Calculated properties

DFT-PBE predicts that the (10-10) surface of K3BrI2 in P-3m1 (12.9 Å film) has a mean nearest-neighbour distance of 3.329 Å, a vertical distance between the film's topmost and bottommost nuclei of 11.57 Å and a separation of the closest pair of atoms of 3.103 Å.
DFT-PBEsol predicts that the (100) surface of tantalum arsenide (TaAs) in I4_1md (5.1 Å thick) has a mean nearest-neighbour distance of 2.557 Å, a vertical distance between the film's topmost and bottommost nuclei of 3.776 Å and a separation of the closest pair of atoms of 2.442 Å.
DFT-PBE gives the In2GaAsSb2 (010) surface in Imm2 (20.2 Å thick) a mean nearest-neighbour distance of 2.661 Å, a vertical distance between the film's topmost and bottommost nuclei of 18.36 Å and a separation of the closest pair of atoms of 2.600 Å.
DFT-r2SCAN predicts that the (010) surface of aluminum niobate (AlNbO4) in Pbcn (5.6 Å thick) has a mean nearest-neighbour distance of 1.795 Å, a vertical distance between the film's topmost and bottommost nuclei of 4.399 Å and a separation of the closest pair of atoms of 1.755 Å.
DFT-PBE predicts that a (100) slab of AuAl (approx. thickness 13 Å, Pb instead of the outermost Al) has a mean nearest-neighbour distance of 2.643 Å, a geometric thickness (center to center of the outermost atoms) of 12.91 Å and a distance from a substituted site to the nearest host atom in the film of 3.001 Å.
DFT-PBEsol gives the Zr2AlN (10-10) surface in P6_3/mmc (14.0 Å thick) a mean nearest-neighbour distance of 2.389 Å, a vertical distance between the film's topmost and bottommost nuclei of 12.52 Å and a separation of the closest pair of atoms of 2.181 Å.
rev-vdW-DF2 predicts that an isolated sheet of PtTe in R-3m (3-layer-thick film) has a mean nearest-neighbour distance of 2.620 Å, a geometric thickness (center to center of the outermost atoms) of 17.49 Å and an average interlayer spacing of 6.745 Å.
DFT-PBE predicts that the CoNiGeSi (001) surface in P2_1/m (5.9 Å thick) has a mean nearest-neighbour distance of 2.280 Å, a vertical distance between the film's topmost and bottommost nuclei of 4.791 Å and a separation of the closest pair of atoms of 2.267 Å.
DFT-PBE gives the (11-20) surface of Rb2LiFeF6 in P-3m1 (9.1 Å film) a mean nearest-neighbour distance of 2.099 Å, a vertical distance between the film's topmost and bottommost nuclei of 8.677 Å and a separation of the closest pair of atoms of 1.842 Å.
DFT-PBE predicts that the (010) surface of MgCd2ZnTe4 in Cm (9.2 Å film) has a mean nearest-neighbour distance of 2.726 Å, a vertical distance between the film's topmost and bottommost nuclei of 7.609 Å and a separation of the closest pair of atoms of 2.624 Å.
DFT-PBE gives the Nb4TiN5 (110) surface in I4/mmm (8.8 Å thick) a mean nearest-neighbour distance of 2.138 Å, a vertical distance between the film's topmost and bottommost nuclei of 6.981 Å and a separation of the closest pair of atoms of 2.009 Å.
DFT-PBEsol predicts that the MnP-type palladium monosilicide (010) surface in Pnma (13.8 Å thick) has a mean nearest-neighbour distance of 2.401 Å, a vertical distance between the film's topmost and bottommost nuclei of 11.86 Å and a separation of the closest pair of atoms of 2.347 Å.